Relaxed structures from a DFT study of MgZnO2 (Pmc21) with In on 3.12% of the Mg sites (6.6×10²⁰ cm⁻³); ordered alloy, periodic array of neutral dopants, at the undoped r2SCAN lattice

They can include metastable forms, forms that only their symmetry keeps from distorting, and reference structures, such as a clean host or a free molecule. Many lattices were held, and may come from another functional.

A doped cell (1 In, 31 Mg, 64 O and 32 Zn atoms), relaxed in r2SCAN on the undoped crystal's lattice:
128
Lattice="6.5291 0 10.3053 6.5291 0 -10.3053 6.5291 11.228 0" pbc="T T T"
Zn 8.191 1.885 -7.65
Mg 9.798 4.666 -7.722
Zn 11.423 7.474 -7.713
Mg 13.058 10.236 -7.656
O 6.529 0.915 -7.15
O 8.163 3.768 -7.129
O 9.79 6.531 -7.116
O 11.411 9.357 -7.123
Mg 9.797 0.946 -5.154
Mg 6.529 0.954 -5.154
Zn 11.427 3.755 -5.163
Zn 8.162 3.757 -5.135
Mg 9.794 6.57 -5.147
Mg 13.058 6.569 -5.147
Zn 11.416 9.35 -5.132
Zn 14.701 9.35 -5.132
O 4.895 1.86 -4.579
O 8.164 1.86 -4.579
O 8.161 7.475 -4.562
O 11.426 7.469 -4.555
O 13.058 10.31 -4.56
O 6.529 4.703 -4.54
O 9.798 4.699 -4.544
O 9.787 10.31 -4.542
Zn 4.905 1.873 -2.585
Zn 8.153 1.873 -2.585
Zn 11.379 1.892 -2.622
Mg 6.529 4.662 -2.57
Mg 9.791 4.665 -2.577
Mg 13.058 4.661 -2.582
Zn 8.163 7.475 -2.576
Zn 11.428 7.481 -2.567
Zn 14.689 7.481 -2.567
Mg 9.793 10.269 -2.576
Mg 13.058 10.269 -2.583
Mg 16.323 10.269 -2.576
O 3.266 0.917 -1.973
O 6.529 0.914 -1.981
O 9.792 0.917 -1.973
O 4.895 3.752 -1.993
O 8.163 3.752 -1.993
O 11.426 3.752 -1.988
O 6.529 6.533 -1.966
O 9.794 6.531 -1.966
O 13.058 6.525 -1.964
O 8.158 9.367 -1.986
O 11.426 9.368 -1.989
O 14.691 9.368 -1.989
Mg 3.317 0.949 -0.007
Mg 9.741 0.949 -0.007
Mg 6.529 0.952 -0.007
In 13.058 0.951 0.018
Zn 4.906 3.748 0
Zn 8.152 3.748 0
Zn 11.406 3.813 -0.008
Zn 14.71 3.813 -0.008
Mg 6.529 6.566 0.005
Mg 9.793 6.571 0.004
Mg 13.058 6.578 0.005
Mg 16.323 6.571 0.004
Zn 8.207 9.312 -0.007
Zn 17.91 9.312 -0.007
Zn 11.434 9.354 0.001
Zn 14.682 9.354 0.001
O 1.722 1.916 0.63
O 4.915 1.868 0.588
O 8.143 1.868 0.588
O 11.337 1.916 0.63
O 3.28 4.708 0.612
O 6.529 4.699 0.604
O 9.778 4.708 0.612
O 13.058 4.699 0.611
O 4.895 7.458 0.6
O 8.163 7.458 0.6
O 11.424 7.474 0.588
O 14.693 7.474 0.588
O 9.793 10.314 0.602
O 13.058 10.313 0.602
O 16.323 10.314 0.602
O 6.529 10.205 0.661
Zn 4.907 1.873 2.578
Zn 8.151 1.873 2.578
Mg 6.529 4.661 2.574
Mg 9.789 4.666 2.583
Mg 13.058 4.666 2.587
Zn 8.164 7.474 2.592
Zn 11.425 7.481 2.58
Zn 14.691 7.481 2.58
Mg 9.797 10.266 2.577
Mg 13.058 10.271 2.574
Mg 16.32 10.266 2.577
Zn 11.397 1.885 2.655
O 3.278 0.907 3.184
O 6.529 0.913 3.176
O 9.78 0.907 3.184
O 4.898 3.755 3.158
O 8.16 3.755 3.158
O 11.425 3.768 3.176
O 6.529 6.529 3.188
O 9.797 6.531 3.189
O 13.058 6.534 3.183
O 8.177 9.357 3.183
O 11.427 9.364 3.154
O 14.69 9.364 3.154
Mg 6.529 0.953 5.142
Zn 8.16 3.755 5.142
Zn 11.419 9.351 5.138
Zn 14.697 9.351 5.138
Mg 9.79 0.946 5.151
Zn 11.425 3.757 5.17
Mg 9.793 6.57 5.158
Mg 13.058 6.572 5.154
O 4.896 1.864 5.718
O 8.162 1.864 5.718
O 11.426 7.475 5.743
O 13.058 10.303 5.725
O 6.529 4.696 5.756
O 9.789 4.699 5.761
O 8.161 7.469 5.75
O 9.8 10.31 5.763
Zn 8.209 1.892 7.683
Mg 9.796 4.665 7.729
Zn 11.424 7.475 7.729
Mg 13.058 10.226 7.675
O 6.529 0.907 8.234
O 8.161 3.752 8.317
O 9.793 6.531 8.34
O 11.43 9.367 8.32
